First-principles data

## GaTi$_4$C$_2$O (P$\bar{6}$m2, #187)
r2SCAN+rVV10 results
E$_{form}$: -1.5 eV atom⁻¹

## Re$_2$TaS$_2$Se$_4$ (P3m1, #156)
r2SCAN-L results
remark: doubtful: it includes the strain energy of another functional's geometry
E$_{form}$: -0.5 eV atom⁻¹